Simulation summary

At the HSE06 on r2SCAN geometries level, a Ga atom (bonded to 5 O at 1.83 to 2.05 Å) (the lower in coupling of 2 such) in a-GaZnO (Ga:Zn = 5:1) (melt-quench model no. 8, without defects) (remark: such values missed their lab check; a learned potential made the glass) shows a quadrupole coupling C_Q of ⁷¹Ga of -20.5 MHz. At the DFT (r2SCAN) level, a Ga atom (neighbours O at 1.88, 1.95, 1.97 and 2.03 Å; H at 1.58 Å; nearest metal Ga at 2.99 Å; 1.58 Å from the defect) at an O vacancy holding two H (charge 0; as two H on metals; the missing O was bonded to 1 In, 2 Ga and 1 Zn; nearest metals Ga at 2.0 Å, Ga at 2.2 Å, In at 2.3 Å, Zn at 2.8 Å and Ga at 3.4 Å) in amorphous 2:3:1 indium-gallium-zinc oxide (remark: such values missed their lab check; a learned potential made the glass; the sign means little, as η is near 1) shows a quadrupole coupling C_Q of ⁷¹Ga of -29.3 MHz and a field-gradient asymmetry η of 1. At the HSE06 on r2SCAN geometries level, a Ga atom (bonded to 4 O; to 6 O without the defect; 3.97 Å from the defect) at interstitial H (charge -1; as H on metal; nearest metals In at 1.9 Å, In at 2.1 Å, Ga at 2.8 Å, In at 3.0 Å and Ga at 3.0 Å) in amorphous 1:4:1 indium-gallium-zinc oxide (remark: such values missed their lab check; a learned potential made the glass; usually not the lowest form at this charge) shows a quadrupole coupling C_Q of ⁷¹Ga of 22.8 MHz. At the DFT (r2SCAN) level, a Ga atom (bonded to 5 O; 3.74 Å from the defect) at interstitial H (charge -1; as H on metal; nearest metals Ga at 1.6 Å, Ga at 2.7 Å, Zn at 2.7 Å, Zn at 3.0 Å and Zn at 3.3 Å) in amorphous 1:2:1 indium-gallium-zinc oxide (remark: such values missed their lab check; a learned potential made the glass; usually not the lowest form at this charge) shows a quadrupole coupling C_Q of ⁷¹Ga of 17.4 MHz and a field-gradient asymmetry η of 0.41. According to DFT (r2SCAN), a Ga atom (bonded to 5 O; 3.76 Å from the defect) at an O vacancy holding one H (charge +1; as H on metal; the missing O was bonded to 3 In and 1 Ga; nearest metals Ga at 1.9 Å, In at 2.1 Å, In at 2.3 Å, In at 2.7 Å and In at 3.6 Å) in a-InGaO (In:Ga = 1:2) (remark: such values missed their lab check; a learned potential made the glass) has a quadrupole coupling C_Q of ⁷¹Ga of 19.0 MHz and a field-gradient asymmetry η of 0.66. According to LAK on r2SCAN geometries, a Ga atom (bonded to 6 O; to 5 O without the defect; 2.37 Å from the defect) at interstitial H (charge -1; as a hydroxyl; nearest metals Zn at 2.3 Å, Ga at 2.4 Å, Zn at 2.9 Å, Ga at 2.9 Å and Ga at 3.1 Å) in amorphous Ga-Zn oxide (Ga:Zn = 2:1) (remark: such values missed their lab check; a learned potential made the glass; metals trap two of the electrons; includes a lasting rearrangement of the glass) has a quadrupole coupling C_Q of ⁷¹Ga of -6.0 MHz. At the LAK on r2SCAN geometries level, a Ga atom (bonded to 5 O; 3.14 Å from the defect) at interstitial H (charge -1; as a hydroxyl; nearest metals In at 2.5 Å, In at 2.6 Å, In at 2.7 Å, Ga at 2.8 Å and Ga at 3.1 Å) in amorphous In-Ga oxide (In:Ga = 2:1) (remark: such values missed their lab check; a learned potential made the glass; metals trap two of the electrons, and in HSE06 such forms are almost never as stable as charge +1; includes a lasting rearrangement of the glass) shows a quadrupole coupling C_Q of ⁷¹Ga of 15.6 MHz. According to HSE06 on r2SCAN geometries, a Ga atom (bonded to 4 O at 1.78 to 1.87 Å) in amorphous In-Ga oxide (In:Ga = 1:5) (defect-free, quenched sample 3) (remark: such values missed their lab check; a learned potential made the glass; the sign means little, as η is near 1) has a quadrupole coupling C_Q of ⁷¹Ga of -20.1 MHz. At the HSE06 on r2SCAN geometries level, a Ga atom (bonded to 4 O; 3.63 Å from the defect) at an O vacancy (charge 0; the missing O was bonded to 3 In and 1 Zn; nearest metals In at 1.9 Å, Zn at 1.9 Å, In at 2.1 Å, In at 3.2 Å and Zn at 3.5 Å) in amorphous 3:2:1 indium-gallium-zinc oxide (remark: such values missed their lab check; a learned potential made the glass; it may ionize in a larger cell; the sign means little, as η is near 1) shows a quadrupole coupling C_Q of ⁷¹Ga of 10.9 MHz. According to HSE06 on r2SCAN geometries, a Ga atom (bonded to 4 O; 2.93 Å from the defect) at interstitial H (charge -1; as H on metal; nearest metals In at 1.8 Å, Zn at 2.5 Å, Ga at 2.9 Å, In at 3.1 Å and Ga at 3.1 Å) in a-InGaZnO4 obtained at a quenching rate of 3 K ps⁻¹ (remark: such values missed their lab check; a learned potential made the glass; usually not the lowest form at this charge; includes a lasting rearrangement of the glass) has a quadrupole coupling C_Q of ⁷¹Ga of 12.1 MHz. According to HSE06 on r2SCAN geometries, a Ga atom (bonded to 4 O; 3.74 Å from the defect) at an O vacancy holding one H (charge +1; as H on metal; the missing O was bonded to 2 Ga and 2 Zn; nearest metals Zn at 1.8 Å, Ga at 1.9 Å, Ga at 2.4 Å, Zn at 2.4 Å and Ga at 3.5 Å) in amorphous 1:3:6 indium-gallium-zinc oxide (remark: such values missed their lab check; a learned potential made the glass) has a quadrupole coupling C_Q of ⁷¹Ga of 17.9 MHz. At the HSE06 on r2SCAN geometries level, a Ga atom (with a share of the trapped electrons; neighbours O at 1.87, 1.93 and 1.95 Å; nearest metal Ga at 2.49 Å; 1.63 Å from the defect) at an O vacancy (charge 0; the missing O was bonded to 2 Ga and 2 Zn; nearest metals Ga at 1.2 Å, Ga at 1.6 Å, Zn at 2.4 Å, Zn at 2.4 Å and Zn at 3.4 Å) in amorphous Ga-Zn oxide (Ga:Zn = 1:1) (remark: such values missed their lab check; a learned potential made the glass) shows a quadrupole coupling C_Q of ⁷¹Ga of -19.3 MHz and a field-gradient asymmetry η of 0.43. According to LAK on r2SCAN geometries, a Ga atom (bonded to 5 O; 2.48 Å from the defect) at interstitial H (charge -1; as a hydroxyl; nearest metals Ga at 2.5 Å, Ga at 2.5 Å, Ga at 2.7 Å, Ga at 2.9 Å and Ga at 3.1 Å) in glassy Ga2O3 (remark: such values missed their lab check; a learned potential made the glass; metals trap two of the electrons) has a quadrupole coupling C_Q of ⁷¹Ga of -5.8 MHz. According to DFT (r2SCAN), a Ga atom (bonded to 4 O; 2.94 Å from the defect) at an O vacancy with one H 4.3 Å away (charge -1; as H on metal; the missing O was bonded to 1 In and 2 Ga; the metals nearest to the vacant site are Ga at 1.6 Å, Ga at 1.7 Å, In at 1.8 Å, Ga at 2.7 Å and Ga at 4.2 Å) in amorphous In-Ga oxide (In:Ga = 1:1) (remark: such values missed their lab check; a learned potential made the glass; metals trap two of the electrons, and in HSE06 such forms are almost never as stable as charge +1) has a quadrupole coupling C_Q of ⁷¹Ga of 9.7 MHz and a field-gradient asymmetry η of 0.31. At the LAK on r2SCAN geometries level, a Ga atom (with a share of the trapped electrons; neighbours O at 1.91, 1.93 and 2.00 Å; nearest metal Zn at 2.60 Å; 1.48 Å from the defect) at an O vacancy (charge 0; the missing O was bonded to 1 Ga and 2 Zn; nearest metals Ga at 1.5 Å, Zn at 1.5 Å, Zn at 2.2 Å, Zn at 3.2 Å and Zn at 3.6 Å) in a-GaZnO (Ga:Zn = 1:5) (remark: such values missed their lab check; a learned potential made the glass) shows a quadrupole coupling C_Q of ⁷¹Ga of -21.9 MHz and a field-gradient asymmetry η of 0.53. According to HSE06 on r2SCAN geometries, a Ga atom (neighbours O at 1.85, 1.87, 1.90, 2.00 and 2.03 Å; nearest metal Ga at 2.92 Å; 2.24 Å from the defect) at an O vacancy (charge +2; the missing O was bonded to 3 In and 1 Ga; nearest metals In at 2.2 Å, Ga at 2.2 Å, In at 2.3 Å, In at 2.5 Å and In at 3.3 Å) in a-InGaO (In:Ga = 3:1) (remark: such values missed their lab check; a learned potential made the glass; the structure isn't a minimum in HSE06) has a quadrupole coupling C_Q of ⁷¹Ga of -17.2 MHz and a field-gradient asymmetry η of 0.49.